First-principles data

SiCl₂N(CH₃)₂(ads) on NiSi₂(111) with Si termination was studied in optB88-vdW//rev-vdW-DF2 (remark: the same calculation in rev-vdW-DF2 missed its lab check), where its formation energy (against CH4(g), NH3(g), SiH4(g), HCl(g) and H2(g)) equals -1.43 eV.
The reaction O-H* + HfCp(NMe2)3 → O-Hf(C5H5)(NMe2)2* + HNMe2 (HfCp(NMe2)3 = (cyclopentadienyl)tris(dimethylamido)hafnium) at a full inhibitor layer of butyl(dimethylamino)dimethylsilane (bound by SiMe2(nBu)(NMe2) + H* → SiC6H15* + C2H7N; 2.1 per nm²), less one molecule per cell, on a-SiO₂ (4.1 OH/nm²) (lateral cell area: 1.45 nm²) was studied in r2SCAN+rVV10 (remark: not checked against measurements; an unconfirmed saddle; one patch of a glass that a learned potential made; the slab has a lower form), where its transition-state energy (relative to the separated reactants) equals -0.90 eV, its activation barrier (from the adsorbed state) equals 0.15 eV and its shift of the transition-state energy by the inhibitor (inhibited less uninhibited surface, each at its best site) equals 0.69 eV.